Computed values

PET-OMat-S (machine-learned potential) gives ordered Ga₀.₅Al₀.₅As₀.₅Sb₀.₅ [R3m] an elastic stiffness constant C44 of 28.01 GPa, a ν_VRH of 0.253, an empirical Vickers hardness estimate of 4.904 GPa, an aggregate compressional wave velocity VP of 4.641 km/s, an aggregate shear-wave velocity VS of 2.668 km/s and a Debye temperature derived from elastic moduli of 295.2 K.

PET-MAD-S 1.6 (machine-learned potential) predicts that Zn2SnPCl3 [P4/mmm] has an elastic stiffness constant C44 of 20.53 GPa.

PET-MAD-S 1.6 (machine-learned potential) predicts that ordered Cd₀.₂Mg₀.₈S₀.₆Se₀.₄ [R3m] has an elastic stiffness constant C44 of 16.59 GPa, a ν_VRH of 0.343, an aggregate compressional wave velocity VP of 5.016 km/s, an aggregate shear-wave velocity VS of 2.449 km/s and a Debye temperature derived from elastic moduli of 281.6 K.

DFT (PBEsol) predicts that Cd4Se3Te [P3m1] has an elastic stiffness constant C44 of 12.13 GPa, a ν_VRH of 0.368, an aggregate compressional wave velocity VP of 3.425 km/s, an aggregate shear-wave velocity VS of 1.563 km/s and a Debye temperature derived from elastic moduli of 169.6 K.

r2SCAN meta-GGA predicts that rock-salt vanadium monocarbide has an elastic stiffness constant C44 of 212.8 GPa, a ν_VRH of 0.213, an aggregate compressional wave velocity VP of 10.38 km/s, an aggregate shear-wave velocity VS of 6.271 km/s and a Debye temperature derived from elastic moduli of 995.1 K. In the lab, VC (Fm-3m) shows a Poisson's ratio of 0.22 (298 K).

MACE-MPA-0 (machine-learned potential) predicts that MoHfCN [P3m1] (remark: doubtful: it relaxed to a cell whose proportions differ from the given one's by over 8%) has an elastic stiffness constant C44 of 108.2 GPa.

MACE-MPA-0 (machine-learned potential) gives Sc₂Ba₃O₆ [I4/mmm] an elastic stiffness constant C44 of 39.87 GPa, a ν_VRH of 0.303, an aggregate compressional wave velocity VP of 5.387 km/s, an aggregate shear-wave velocity VS of 2.866 km/s and a Debye temperature derived from elastic moduli of 368.5 K.

PET-MAD-S 1.6+D3(BJ) (machine-learned potential) gives 2H-indium(III) arsenide an elastic stiffness constant C44 of 21.82 GPa, a ν_VRH of 0.304, an empirical Vickers hardness estimate of 3.959 GPa, an aggregate compressional wave velocity VP of 4.069 km/s, an aggregate shear-wave velocity VS of 2.158 km/s and a Debye temperature derived from elastic moduli of 236.5 K. As measured, InAs (F-43m) has a Poisson's ratio of 0.3, a longitudinal speed of sound of 4.35 km/s, a transverse speed of sound of 2.35 km/s and a Debye temperature of 249 K (bulk value). As measured, InAs (sphalerite, F-43m) has a Vickers hardness of 3.3 GPa.